First-principles data

non-crystalline SiO₂ with 4.1 surface OH groups per square nanometer, full inhibitor layer of HCOOH (bound by HCOOH + OH* → CHO2* + H2O), lateral cell area 1.45 nm², 4.1 molecules per square nanometre
functional: r2SCAN+rVV10
remark: one patch of a glass that a learned potential made; the full layer is unfavourable at 200 °C and 100 Pa; the slab has a lower form
largest opening diameter after removal of the most weakly bound molecule: 4.8 angstrom
van der Waals surface coverage: 0.53
largest gap diameter: 4.7 angstrom
average height of each molecule's highest atom above the surface: 1.2 angstrom